First-principles data

orthorhombic C6H9NO3 (Pca2_1)
functional: r2SCAN+rVV10
formation energy per atom: -0.45 eV atom⁻¹

trigonal Hf3ZrIn2C2 (P3m1)
functional: r2SCAN meta-GGA
formation energy per atom: -0.82 eV atom⁻¹

monoclinic Mn2Pd3Au6 (C2/m)
functional: r2SCAN meta-GGA
formation energy per atom: -0.28 eV atom⁻¹

trigonal CsKCeBr6 (P-31c)
functional: r2SCAN+rVV10
formation energy per atom: -1.88 eV atom⁻¹